Relaxed structures from a DFT study of a Si vacancy near the interface of pseudomorphic Ge on Si(001)

They can include metastable forms and reference structures, such as a clean host or a free molecule. Learned potentials proposed many of the starting structures, and made any amorphous part.

A periodic cell (Ge120Si119), relaxed in r2SCAN:
239
Lattice="12.174 0 0 0 12.174 0 0 0 33.8162" pbc="T T T"
Ge 7.912 0.608 0.716
Ge 11.564 1.826 0.715
Ge 3.042 3.043 0.716
Ge 6.695 4.26 0.717
Ge 10.348 5.478 0.716
Ge 1.825 6.696 0.716
Ge 5.477 7.914 0.717
Ge 9.131 9.131 0.716
Ge 0.608 10.349 0.715
Ge 4.26 11.566 0.716
Ge -0.001 0 2.18
Ge 3.65 1.218 2.18
Ge 7.304 2.434 2.18
Ge 10.955 3.652 2.179
Ge 2.433 4.87 2.179
Ge 6.086 6.087 2.179
Ge 9.739 7.305 2.179
Ge 1.216 8.523 2.179
Ge 4.868 9.74 2.18
Ge 8.522 10.957 2.18
Ge 1.824 0.61 3.638
Ge 5.477 1.826 3.636
Ge 9.13 3.043 3.637
Ge 0.607 4.261 3.636
Ge 4.259 5.479 3.635
Ge 7.913 6.696 3.636
Ge 11.566 7.913 3.637
Ge 3.042 9.132 3.637
Ge 6.695 10.349 3.636
Ge 10.348 11.565 3.638
Ge 6.086 0 5.097
Ge 9.738 1.217 5.098
Ge 1.214 2.436 5.098
Ge 4.867 3.652 5.095
Ge 8.522 4.87 5.096
Ge -0.001 6.087 5.097
Ge 3.65 7.305 5.095
Ge 7.305 8.523 5.095
Ge 10.958 9.739 5.097
Ge 2.433 10.957 5.098
Ge 7.912 0.609 6.556
Ge 11.563 1.826 6.559
Ge 3.04 3.046 6.554
Ge 6.695 4.26 6.551
Ge 10.346 5.479 6.556
Ge 1.826 6.696 6.556
Ge 5.477 7.915 6.551
Ge 9.132 9.128 6.554
Ge 0.609 10.349 6.559
Ge 4.26 11.566 6.557
Ge -0.001 0 8.02
Ge 3.649 1.221 8.013
Ge 7.304 2.437 8.015
Ge 10.955 3.654 8.019
Ge 2.436 4.871 8.018
Ge 6.086 6.088 8.008
Ge 9.736 7.304 8.018
Ge 1.217 8.521 8.018
Ge 4.868 9.738 8.015
Ge 8.523 10.954 8.013
Ge 1.828 0.61 9.476
Ge 5.475 1.833 9.47
Ge 9.127 3.048 9.478
Ge 0.608 4.261 9.476
Ge 4.266 5.483 9.473
Ge 7.907 6.692 9.473
Ge 11.564 7.914 9.476
Ge 3.045 9.127 9.478
Ge 6.698 10.342 9.47
Ge 10.344 11.566 9.476
Ge 6.086 0 10.916
Ge 9.739 1.221 10.936
Ge 1.223 2.437 10.937
Ge 4.884 3.663 10.936
Ge 8.518 4.874 10.943
Ge -0.001 6.088 10.937
Ge 3.654 7.301 10.943
Ge 7.289 8.513 10.936
Ge 10.95 9.738 10.937
Ge 2.434 10.954 10.935
Ge 7.9 0.617 12.383
Ge 11.568 1.826 12.392
Ge 3.056 3.054 12.387
Ge 6.699 4.269 12.415
Ge 10.345 5.491 12.397
Ge 1.827 6.685 12.397
Ge 5.474 7.907 12.415
Ge 9.117 9.121 12.388
Ge 0.604 10.35 12.392
Ge 4.273 11.558 12.383
Ge 3.688 1.225 13.826
Ge 10.959 3.66 13.848
Ge 1.214 8.517 13.849
Ge 8.486 10.951 13.827
Ge 0 0.001 13.856
Ge 7.317 2.432 13.869
Ge 2.437 4.863 13.868
Ge 6.087 6.088 13.891
Ge 9.736 7.313 13.869
Ge 4.856 9.744 13.87
Ge 1.864 0.628 15.27
Ge 5.487 1.825 15.328
Ge 9.154 3.037 15.318
Ge 0.599 4.261 15.317
Ge 4.248 5.481 15.343
Ge 7.924 6.695 15.343
Ge 11.574 7.916 15.318
Ge 3.019 9.139 15.319
Ge 6.686 10.351 15.328
Ge 10.31 11.548 15.27
Ge 6.087 0.001 16.807
Ge 9.78 1.191 16.773
Ge 1.186 2.401 16.769
Ge 4.848 3.638 16.8
Ge 8.533 4.846 16.795
Ge -0.001 6.088 16.794
Ge 3.641 7.33 16.795
Ge 7.326 8.537 16.801
Ge 10.987 9.777 16.772
Ge 2.394 10.985 16.773
Si 7.955 0.581 18.19
Si 11.703 1.409 18.185
Si 2.985 3.059 18.189
Si 6.69 4.24 18.19
Si 10.393 5.346 18.197
Si 1.78 6.829 18.197
Si 5.483 7.935 18.191
Si 9.189 9.117 18.19
Si 0.474 10.768 18.187
Si 4.219 11.594 18.19
Si 7.258 2.389 19.538
Si 11.015 3.402 19.493
Si 2.387 4.931 19.525
Si 6.087 6.087 19.531
Si 9.786 7.244 19.526
Si 1.158 8.774 19.494
Si 4.915 9.786 19.539
Si 3.433 1.178 19.566
Si 8.74 10.997 19.567
Si 1.482 0.503 20.908
Si 5.368 1.789 20.876
Si 9.129 2.987 20.879
Si 0.583 4.222 20.879
Si 4.241 5.487 20.88
Si 7.932 6.687 20.88
Si 11.59 7.953 20.88
Si 3.044 9.187 20.88
Si 6.804 10.385 20.876
Si 10.69 11.669 20.911
Si 6.086 0 22.239
Si 4.846 3.645 22.233
Si 8.536 4.847 22.223
Si -0.001 6.087 22.216
Si 3.636 7.327 22.224
Si 7.326 8.529 22.234
Si 9.77 1.195 22.266
Si 1.19 2.41 22.263
Si 10.98 9.763 22.265
Si 2.401 10.978 22.266
Si 7.914 0.604 23.604
Si 3.036 3.027 23.606
Si 6.696 4.25 23.58
Si 10.349 5.488 23.593
Si 1.823 6.686 23.593
Si 5.477 7.923 23.581
Si 9.135 9.146 23.608
Si 4.257 11.57 23.604
Si 11.552 1.854 23.652
Si 0.62 10.32 23.652
Si 6.086 6.087 24.94
Si -0.001 0 24.978
Si 3.658 1.216 24.973
Si 7.307 2.438 24.959
Si 10.95 3.68 24.989
Si 2.431 4.864 24.959
Si 9.741 7.309 24.96
Si 1.222 8.494 24.99
Si 4.865 9.736 24.959
Si 8.514 10.959 24.973
Si 1.828 0.607 26.333
Si 5.485 1.828 26.328
Si 9.122 3.055 26.333
Si 0.612 4.27 26.337
Si 4.264 5.476 26.313
Si 7.908 6.697 26.314
Si 11.56 7.904 26.337
Si 3.05 9.119 26.333
Si 6.687 10.346 26.328
Si 10.343 11.568 26.333
Si 6.086 0 27.689
Si 9.735 1.223 27.689
Si 1.218 2.436 27.69
Si 4.87 3.656 27.685
Si 8.512 4.878 27.69
Si -0.001 6.087 27.702
Si 3.66 7.296 27.689
Si 7.302 8.518 27.685
Si 10.954 9.738 27.69
Si 2.437 10.951 27.689
Si 11.564 1.828 29.049
Si 3.045 3.046 29.048
Si 9.127 9.128 29.048
Si 0.608 10.346 29.049
Si 7.912 0.609 29.05
Si 6.691 4.265 29.052
Si 10.342 5.478 29.053
Si 1.83 6.697 29.052
Si 5.481 7.909 29.052
Si 4.26 11.565 29.05
Si -0.001 0 30.408
Si 3.651 1.219 30.41
Si 7.301 2.436 30.41
Si 10.953 3.651 30.412
Si 2.435 4.87 30.412
Si 6.086 6.087 30.416
Si 9.737 7.305 30.412
Si 1.219 8.523 30.412
Si 4.87 9.738 30.41
Si 8.52 10.956 30.409
Si 1.825 0.61 31.77
Si 5.477 1.827 31.772
Si 9.128 3.043 31.773
Si 0.607 4.261 31.772
Si 4.259 5.479 31.776
Si 7.913 6.696 31.776
Si 11.565 7.913 31.771
Si 3.044 9.132 31.773
Si 6.695 10.348 31.772
Si 10.347 11.565 31.77
Si 6.086 0 33.128
Si 9.738 1.216 33.128
Si 1.216 2.435 33.128
Si 4.868 3.652 33.13
Si 8.521 4.869 33.13
Si -0.001 6.087 33.128
Si 3.651 7.306 33.13
Si 7.304 8.523 33.13
Si 10.956 9.74 33.127
Si 2.434 10.958 33.128

A periodic cell (Ge120Si119, charge +1, net moment 1 μB), relaxed in r2SCAN:
239
Lattice="12.174 0 0 0 12.174 0 0 0 33.8162" pbc="T T T"
Ge 7.91 0.618 0.704
Ge 11.561 1.834 0.705
Ge 3.037 3.051 0.704
Ge 6.69 4.268 0.704
Ge 10.341 5.486 0.705
Ge 1.819 6.703 0.705
Ge 5.473 7.921 0.705
Ge 9.126 9.139 0.706
Ge 0.605 10.357 0.705
Ge 4.257 11.575 0.705
Ge 12.17 0.009 2.17
Ge 3.647 1.227 2.17
Ge 7.3 2.443 2.17
Ge 10.95 3.66 2.17
Ge 2.428 4.877 2.169
Ge 6.081 6.095 2.169
Ge 9.734 7.313 2.17
Ge 1.211 8.531 2.17
Ge 4.864 9.749 2.169
Ge 8.518 10.967 2.17
Ge 1.823 0.619 3.626
Ge 5.475 1.835 3.624
Ge 9.125 3.05 3.626
Ge 0.602 4.269 3.625
Ge 4.254 5.485 3.623
Ge 7.907 6.703 3.623
Ge 11.559 7.921 3.624
Ge 3.038 9.14 3.623
Ge 6.692 10.358 3.623
Ge 10.346 11.574 3.625
Ge 6.083 0.009 5.089
Ge 9.737 1.226 5.09
Ge 1.212 2.445 5.09
Ge 4.864 3.662 5.088
Ge 8.514 4.878 5.088
Ge 12.167 6.096 5.089
Ge 3.645 7.313 5.085
Ge 7.3 8.531 5.086
Ge 10.952 9.748 5.089
Ge 2.432 10.967 5.089
Ge 7.91 0.616 6.545
Ge 11.562 1.835 6.549
Ge 3.039 3.053 6.545
Ge 6.689 4.269 6.547
Ge 10.34 5.485 6.544
Ge 1.821 6.703 6.544
Ge 5.473 7.921 6.538
Ge 9.125 9.14 6.543
Ge 0.607 10.357 6.544
Ge 4.259 11.574 6.546
Ge 12.171 0.007 8.013
Ge 3.648 1.227 8.01
Ge 7.302 2.443 8.009
Ge 10.951 3.663 8.013
Ge 2.432 4.88 8.012
Ge 6.078 6.1 8.009
Ge 9.729 7.313 8.009
Ge 1.216 8.531 8.009
Ge 4.868 9.743 8.009
Ge 8.516 10.964 8.013
Ge 1.826 0.613 9.47
Ge 5.476 1.834 9.466
Ge 9.125 3.055 9.47
Ge 0.606 4.268 9.469
Ge 4.257 5.491 9.472
Ge 7.899 6.713 9.468
Ge 11.56 7.921 9.457
Ge 3.047 9.129 9.467
Ge 6.691 10.351 9.47
Ge 10.343 11.575 9.468
Ge 6.073 0.006 10.93
Ge 9.74 1.23 10.933
Ge 1.211 2.439 10.933
Ge 4.877 3.663 10.93
Ge 8.507 4.888 10.928
Ge 12.17 6.102 10.926
Ge 3.648 7.309 10.95
Ge 10.95 9.741 10.927
Ge 2.441 10.955 10.928
Ge 7.298 8.534 10.95
Ge 7.903 0.619 12.383
Ge 11.563 1.834 12.4
Ge 3.048 3.05 12.384
Ge 6.697 4.272 12.404
Ge 10.334 5.516 12.372
Ge 1.815 6.696 12.399
Ge 5.473 7.921 12.415
Ge 9.132 9.147 12.4
Ge 0.614 10.326 12.371
Ge 4.253 11.57 12.402
Ge 10.932 3.693 13.823
Ge 0.019 12.15 13.824
Ge 3.647 1.236 13.858
Ge 7.305 2.433 13.858
Ge 2.42 4.856 13.855
Ge 6.079 6.085 13.878
Ge 9.733 7.321 13.869
Ge 1.213 8.521 13.869
Ge 4.868 9.757 13.878
Ge 8.528 10.987 13.856
Ge 1.791 0.663 15.315
Ge 5.476 1.834 15.325
Ge 9.161 3.005 15.316
Ge 0.585 4.227 15.311
Ge 4.231 5.478 15.324
Ge 7.919 6.68 15.332
Ge 11.561 7.921 15.337
Ge 3.029 9.162 15.332
Ge 6.718 10.363 15.323
Ge 10.366 11.615 15.311
Ge 6.213 0.05 16.785
Ge 10.146 1.351 16.82
Ge 0.803 2.318 16.819
Ge 4.737 3.617 16.784
Ge 8.5 4.816 16.779
Ge 12.138 6.053 16.78
Ge 3.627 7.319 16.781
Ge 7.32 8.523 16.781
Ge 10.983 9.789 16.781
Ge 2.448 11.026 16.779
Si 8.138 0.662 18.149
Si 2.812 3.005 18.148
Si 6.633 4.223 18.169
Si 10.383 5.263 18.206
Si 1.774 6.756 18.175
Si 5.474 7.92 18.172
Si 9.175 9.085 18.175
Si 0.566 10.579 18.206
Si 4.317 11.618 18.169
Si 12.065 0.341 19.544
Si 3.614 1.249 19.519
Si 7.334 2.417 19.519
Si 11.056 3.326 19.544
Si 2.378 4.89 19.517
Si 6.073 6.076 19.515
Si 9.772 7.199 19.508
Si 1.176 8.643 19.508
Si 4.875 9.765 19.515
Si 8.571 10.951 19.517
Si 1.798 0.642 20.898
Si 5.475 1.833 20.86
Si 9.151 3.024 20.898
Si 0.588 4.238 20.898
Si 4.237 5.474 20.864
Si 7.917 6.679 20.868
Si 11.562 7.92 20.87
Si 3.032 9.161 20.868
Si 6.712 10.366 20.864
Si 10.362 11.602 20.899
Si 6.075 0.008 22.231
Si 4.873 3.659 22.232
Si 8.533 4.87 22.241
Si 12.165 6.093 22.236
Si 3.638 7.314 22.218
Si 7.311 8.526 22.217
Si 10.958 9.747 22.237
Si 2.416 10.971 22.241
Si 9.707 1.211 22.286
Si 1.242 2.455 22.285
Si 7.882 0.611 23.625
Si 11.561 1.833 23.61
Si 3.067 3.056 23.625
Si 6.699 4.266 23.594
Si 10.347 5.491 23.605
Si 1.824 6.698 23.592
Si 5.475 7.921 23.575
Si 9.124 9.142 23.593
Si 0.603 10.349 23.605
Si 4.25 11.575 23.595
Si 6.084 6.1 24.948
Si 4.864 9.742 24.948
Si 12.168 0.004 24.966
Si 3.658 1.221 24.972
Si 7.29 2.446 24.972
Si 10.954 3.662 24.966
Si 2.441 4.885 24.968
Si 9.734 7.318 24.96
Si 1.214 8.522 24.96
Si 8.507 10.956 24.967
Si 1.823 0.614 26.323
Si 5.474 1.834 26.337
Si 9.125 3.053 26.323
Si 0.609 4.271 26.322
Si 4.265 5.494 26.323
Si 7.906 6.707 26.316
Si 11.561 7.92 26.321
Si 3.042 9.134 26.316
Si 6.683 10.348 26.323
Si 10.339 11.57 26.321
Si 6.084 0.003 27.686
Si 9.733 1.225 27.681
Si 1.214 2.442 27.681
Si 4.863 3.664 27.686
Si 8.514 4.881 27.68
Si 12.17 6.095 27.682
Si 3.651 7.315 27.685
Si 7.296 8.526 27.685
Si 10.952 9.746 27.682
Si 2.433 10.961 27.68
Si 7.91 0.614 29.044
Si 11.561 1.834 29.04
Si 3.037 3.054 29.044
Si 6.691 4.27 29.044
Si 10.342 5.487 29.04
Si 1.822 6.705 29.042
Si 5.474 7.921 29.048
Si 9.125 9.137 29.042
Si 0.606 10.354 29.04
Si 4.257 11.571 29.043
Si 12.171 0.008 30.4
Si 3.648 1.226 30.401
Si 7.3 2.442 30.402
Si 10.95 3.66 30.4
Si 2.428 4.879 30.404
Si 6.081 6.094 30.406
Si 9.734 7.312 30.403
Si 1.213 8.53 30.403
Si 4.865 9.748 30.406
Si 8.519 10.963 30.404
Si 1.822 0.617 31.762
Si 5.474 1.834 31.762
Si 9.126 3.051 31.762
Si 0.602 4.269 31.762
Si 4.254 5.486 31.765
Si 7.908 6.704 31.765
Si 11.56 7.921 31.763
Si 3.039 9.139 31.765
Si 6.693 10.356 31.765
Si 10.346 11.573 31.763
Si 6.083 0.009 33.119
Si 9.735 1.226 33.118
Si 1.211 2.443 33.118
Si 4.864 3.659 33.119
Si 8.516 4.877 33.119
Si 12.167 6.095 33.119
Si 3.646 7.312 33.12
Si 7.3 8.53 33.12
Si 10.952 9.748 33.119
Si 2.43 10.966 33.119

A periodic cell (Ge120Si119, charge +1, net moment 1 μB), relaxed in r2SCAN:
239
Lattice="12.174 0 0 0 12.174 0 0 0 33.8162" pbc="T T T"
Ge 7.913 0.602 0.705
Ge 11.565 1.819 0.706
Ge 3.042 3.037 0.706
Ge 6.696 4.255 0.706
Ge 10.35 5.473 0.706
Ge 1.828 6.691 0.706
Ge 5.48 7.908 0.705
Ge 9.133 9.125 0.705
Ge 0.61 10.342 0.706
Ge 4.261 11.559 0.705
Ge 3.651 1.211 2.17
Ge 7.304 2.429 2.17
Ge 10.957 3.646 2.17
Ge 2.435 4.865 2.171
Ge 6.088 6.082 2.17
Ge 9.742 7.3 2.171
Ge 1.22 8.517 2.171
Ge 4.871 9.735 2.171
Ge 8.523 10.951 2.17
Ge 0 12.168 2.171
Ge 1.825 0.602 3.626
Ge 5.478 1.819 3.624
Ge 9.131 3.036 3.624
Ge 0.609 4.255 3.625
Ge 4.262 5.473 3.624
Ge 7.915 6.691 3.624
Ge 11.569 7.907 3.626
Ge 3.047 9.126 3.627
Ge 6.698 10.342 3.625
Ge 10.349 11.558 3.627
Ge 9.738 1.211 5.089
Ge 1.217 2.429 5.09
Ge 4.869 3.646 5.086
Ge 8.524 4.864 5.086
Ge 0.002 6.081 5.09
Ge 3.656 7.3 5.09
Ge 7.307 8.516 5.09
Ge 10.96 9.733 5.091
Ge 2.436 10.952 5.091
Ge 6.088 12.169 5.089
Ge 7.913 0.602 6.548
Ge 11.564 1.818 6.545
Ge 3.045 3.035 6.545
Ge 6.697 4.254 6.539
Ge 10.349 5.472 6.544
Ge 1.831 6.69 6.545
Ge 5.483 7.906 6.547
Ge 9.134 9.122 6.546
Ge 0.612 10.341 6.55
Ge 4.263 11.56 6.546
Ge 3.656 1.213 8.013
Ge 7.303 2.433 8.01
Ge 10.953 3.645 8.01
Ge 2.44 4.864 8.01
Ge 6.092 6.076 8.01
Ge 9.74 7.296 8.014
Ge 1.222 8.514 8.014
Ge 4.872 9.734 8.011
Ge 8.527 10.95 8.01
Ge 0.002 12.17 8.014
Ge 1.831 0.6 9.47
Ge 5.481 1.824 9.472
Ge 9.124 3.046 9.468
Ge 0.61 4.253 9.458
Ge 4.272 5.461 9.468
Ge 7.916 6.683 9.471
Ge 11.567 7.907 9.469
Ge 3.05 9.119 9.47
Ge 6.7 10.34 9.467
Ge 10.349 11.561 9.471
Ge 9.732 1.22 10.928
Ge 1.221 2.434 10.927
Ge 0 6.073 10.927
Ge 3.665 7.287 10.929
Ge 7.297 8.512 10.931
Ge 10.964 9.736 10.934
Ge 2.436 10.945 10.934
Ge 6.102 12.169 10.931
Ge 4.872 3.641 10.951
Ge 8.522 4.866 10.951
Ge 7.922 0.603 12.404
Ge 11.559 1.847 12.372
Ge 3.04 3.027 12.4
Ge 6.698 4.252 12.415
Ge 10.357 5.478 12.4
Ge 1.838 6.658 12.372
Ge 5.478 7.902 12.403
Ge 9.128 9.124 12.384
Ge 0.613 10.34 12.4
Ge 4.272 11.555 12.385
Ge 12.156 0.024 13.824
Ge 1.243 8.482 13.824
Ge 3.645 1.187 13.856
Ge 7.304 2.417 13.878
Ge 10.958 3.653 13.87
Ge 2.437 4.852 13.87
Ge 6.093 6.089 13.878
Ge 9.753 7.318 13.857
Ge 4.871 9.741 13.858
Ge 8.529 10.938 13.859
Ge 1.809 0.558 15.312
Ge 5.456 1.81 15.324
Ge 9.144 3.011 15.333
Ge 0.612 4.252 15.338
Ge 4.254 5.493 15.333
Ge 7.942 6.695 15.324
Ge 11.59 7.947 15.311
Ge 3.015 9.168 15.316
Ge 6.7 10.34 15.325
Ge 10.385 11.511 15.316
Ge 9.724 1.148 16.78
Ge 1.188 2.384 16.781
Ge 4.852 3.65 16.782
Ge 8.544 4.854 16.781
Ge 0.033 6.121 16.781
Ge 3.673 7.357 16.779
Ge 7.437 8.556 16.785
Ge 11.372 9.856 16.82
Ge 2.027 10.822 16.819
Ge 5.961 12.123 16.785
Si 9.362 9.167 18.149
Si 4.036 11.51 18.149
Si 7.857 0.554 18.169
Si 11.608 1.594 18.207
Si 2.998 3.087 18.176
Si 6.699 4.252 18.173
Si 10.399 5.417 18.176
Si 1.79 6.91 18.206
Si 5.541 7.95 18.169
Si 3.601 1.221 19.517
Si 7.297 2.407 19.515
Si 10.996 3.53 19.508
Si 2.4 4.974 19.508
Si 6.099 6.096 19.516
Si 9.795 7.283 19.517
Si 1.115 8.845 19.545
Si 4.838 9.755 19.519
Si 8.559 10.923 19.52
Si 0.107 11.83 19.544
Si 1.811 0.571 20.899
Si 5.461 1.806 20.864
Si 9.14 3.011 20.868
Si 0.611 4.253 20.87
Si 4.256 5.493 20.869
Si 7.935 6.698 20.865
Si 11.584 7.934 20.899
Si 3.022 9.149 20.898
Si 6.698 10.339 20.861
Si 10.375 11.53 20.898
Si 9.756 1.202 22.241
Si 1.214 2.425 22.237
Si 4.861 3.647 22.218
Si 8.534 4.858 22.218
Si 0.007 6.08 22.237
Si 3.639 7.303 22.241
Si 7.299 8.514 22.232
Si 6.096 12.165 22.232
Si 10.93 9.718 22.286
Si 2.465 10.962 22.286
Si 7.922 0.598 23.595
Si 11.57 1.824 23.605
Si 3.048 3.031 23.593
Si 6.698 4.253 23.575
Si 10.348 5.474 23.593
Si 1.826 6.682 23.605
Si 5.473 7.908 23.595
Si 9.105 9.117 23.626
Si 0.61 10.34 23.611
Si 4.29 11.563 23.626
Si 7.307 2.432 24.948
Si 6.087 6.074 24.949
Si 3.664 1.218 24.968
Si 10.957 3.651 24.961
Si 2.437 4.855 24.96
Si 9.73 7.288 24.968
Si 1.217 8.511 24.967
Si 4.881 9.727 24.973
Si 8.513 10.953 24.973
Si 0.003 12.169 24.966
Si 1.832 0.604 26.322
Si 5.488 1.827 26.324
Si 9.129 3.04 26.317
Si 0.61 4.254 26.322
Si 4.265 5.468 26.317
Si 7.906 6.681 26.324
Si 11.562 7.904 26.322
Si 3.046 9.121 26.323
Si 6.697 10.341 26.337
Si 10.348 11.561 26.323
Si 9.737 1.214 27.68
Si 1.218 2.429 27.683
Si 4.874 3.649 27.685
Si 8.519 4.86 27.685
Si 0 6.08 27.683
Si 3.656 7.294 27.68
Si 7.307 8.511 27.687
Si 10.956 9.732 27.681
Si 2.437 10.95 27.682
Si 6.086 12.172 27.687
Si 7.914 0.604 29.044
Si 11.565 1.821 29.041
Si 3.045 3.038 29.042
Si 6.696 4.255 29.049
Si 10.348 5.471 29.042
Si 1.828 6.689 29.041
Si 5.479 7.905 29.044
Si 9.133 9.122 29.044
Si 0.609 10.342 29.04
Si 4.26 11.561 29.044
Si 3.651 1.213 30.404
Si 7.304 2.428 30.407
Si 10.956 3.646 30.403
Si 2.436 4.864 30.403
Si 6.088 6.082 30.407
Si 9.742 7.297 30.404
Si 1.219 8.516 30.401
Si 4.87 9.734 30.402
Si 8.522 10.95 30.402
Si -0.001 12.168 30.401
Si 1.824 0.603 31.763
Si 5.477 1.82 31.765
Si 9.131 3.038 31.765
Si 0.609 4.255 31.764
Si 4.261 5.473 31.765
Si 7.915 6.691 31.765
Si 11.568 7.907 31.763
Si 3.044 9.125 31.763
Si 6.697 10.342 31.763
Si 10.348 11.559 31.763
Si 9.739 1.211 33.119
Si 1.216 2.429 33.12
Si 4.869 3.647 33.121
Si 8.523 4.864 33.121
Si 0.001 6.082 33.12
Si 3.653 7.3 33.12
Si 7.306 8.518 33.12
Si 10.958 9.734 33.118
Si 2.434 10.951 33.118
Si 6.087 12.168 33.12
